Calculated properties

amorphous InGaZnO4 of low density (5.53 g/cm³), O atom (bonded to 2 In, 1 Ga and 1 Zn; 3.10 Å from the defect) at an O vacancy (charge 0; the missing O was bonded to 2 In and 1 Ga; nearest metals Ga at 1.2 Å, In at 1.8 Å, In at 2.6 Å, Ga at 3.3 Å and Zn at 3.6 Å); r²SCAN (remark: not checked against measurements; a learned potential made the glass; with the core hole its sign may differ); initial-state oxygen 1s core-electron binding energy minus its mean value in the film without defects 0.13 eV; initial-state contribution to the O 1s binding energy shift, referenced to the same atom with no defect present -0.10 eV